InYSr2Te4 [P2/m]; HSE06 hybrid DFT; theoretical band-gap energy: 0.34 eV
Zn8SeTe7 [Pmm2]; DFT (PBEsol); atomic volume: 27.0 Å^3/atom